Simulation summary

TlPtSbO6 (P312) by TPSS => computed electronic band gap 0.23 eV
Ta2NbSbO10 (Pm), +4.5% biaxial strain in the (010) plane, other dimensions held by PBE0@PBE => computed electronic band gap 4.00 eV
Pt2In (P6_3/mmc), at 15 gigapascals by HSE => average volume per atom 15.7 Å^3/atom
CsCl-type RhAl, (001) biaxial strain, ε = -1.5% by r²SCAN => average volume per atom 13.0 Å^3/atom